Simulation summary

Within r2SCAN meta-GGA, a (10-11)-oriented hexagonal Al<sub>3</sub>Hf<sub>5</sub>C surface [P6<sub>3</sub>/mcm] is found to have a specific surface energy of 2.14 J/m^2.
a (11-1)-oriented monoclinic Nb<sub>2</sub>TiZnO<sub>8</sub> surface [P2] was studied in r2SCAN meta-GGA, where its specific surface energy equals 1.04 J/m^2.
Within r2SCAN meta-GGA, a (11-26)-oriented rhombohedral In<sub>4</sub>Ra<sub>3</sub>O<sub>9</sub> surface [R-3m] is found to have a specific surface energy of 0.98 J/m^2.
a (11-21)-oriented hexagonal CuYCaAs<sub>2</sub> surface [P6<sub>3</sub>mc] was studied in r2SCAN meta-GGA, where its specific surface energy equals 1.08 J/m^2.
Within r2SCAN meta-GGA, a (10-1)-oriented monoclinic InAu<sub>6</sub>Mg<sub>3</sub> surface [P2<sub>1</sub>/m] is found to have a specific surface energy of 0.78 J/m^2.
Within r2SCAN meta-GGA, a (310)-oriented cubic Cu<sub>3</sub>Er<sub>3</sub>Sb<sub>4</sub> surface [I-43d] (remark: perhaps lowered by a distortion) is found to have a specific surface energy of 1.03 J/m^2.
a (21-31)-oriented rhombohedral SnAlMo<sub>3</sub>Nb<sub>3</sub> surface [R3] was studied in r2SCAN meta-GGA, where its specific surface energy equals 2.47 J/m^2.
a (10-11)-oriented trigonal Ti<sub>8</sub>RhLa<sub>7</sub>Sb<sub>8</sub>O<sub>48</sub> surface [P312] was studied in r2SCAN meta-GGA (remark: may be polar), where its specific surface energy equals 0.95 J/m^2.
Within r2SCAN meta-GGA, the (001) surface of V6O13 [C2/m] is found to have a specific surface energy of 0.40 J/m^2.
a (110)-oriented cubic Pd<sub>7</sub>Te surface [Fm-3m] was studied in GGA-PBEsol, where its specific surface energy equals 1.53 J/m^2.
a (112)-oriented triclinic Sn<sub>4</sub>ZrO<sub>10</sub> surface [P-1] was studied in r2SCAN meta-GGA, where its specific surface energy equals 1.21 J/m^2.
Within r2SCAN meta-GGA, a (111)-oriented antiperovskite InMn<sub>3</sub>N surface [Pm-3m] is found to have a specific surface energy of 1.22 J/m^2.
The (130) surface of Cs2ZrAs2 [Ibam] was studied in r2SCAN meta-GGA, where its specific surface energy equals 0.20 J/m^2.
Within r²SCAN+rVV10, a (21-31)-oriented Chevrel-phase Mo<sub>3</sub>Se<sub>4</sub> surface is found to have a specific surface energy of 0.61 J/m^2.
Within r2SCAN meta-GGA, a (101)-oriented orthorhombic ZnLa<sub>3</sub>O surface [Imma] is found to have a specific surface energy of 0.88 J/m^2.
The (110) surface of Ag16ScB15Se32 [I-4] was studied in r2SCAN meta-GGA, where its specific surface energy equals 0.18 J/m^2.